Computed values

SnCoFeMn (#216), on the lattice of MnFeCoGa by DFT-PBE → density of states within about 0.2 eV of the Fermi level 0.623 states/eV per atom, mean Fermi velocity 1.796 10⁵ m/s, spin polarisation near the Fermi level 85.71 %, largest spin moment on one atom 2.562 μB
PbCdO₂ (#129) by HSE03 → calculated band gap 2.09 eV